First-principles data

Calculations on monoclinic V₃TaHf₂C₄ [No. 5] with r2SCAN yield a mean bond length at the V site for 4-fold coordination of 2.047 Å and a mean bond length at the Ta site for 4-fold coordination of 2.129 Å.

With r2SCAN+D3(BJ), we obtain for ScV3O4Cl4 [Fmm2] a mean bond length at the V site for 4-fold coordination of 2.029 Å.

Calculations on orthorhombic V₂TiSiC₄ [No. 25] with r2SCAN yield a mean bond length at the V site for 4-fold coordination of 1.942 Å.

With HSE06, we obtain for monoclinic VNbGaCrO₈ [No. 8] a mean bond length at the V site for 4-fold coordination of 1.718 Å and a mean bond length at the Nb site for 4-fold coordination of 1.837 Å.

Calculations on monoclinic V₂HfSrO₈ [No. 12] with HSE06 yield a mean bond length at the V site for 4-fold coordination of 1.700 Å.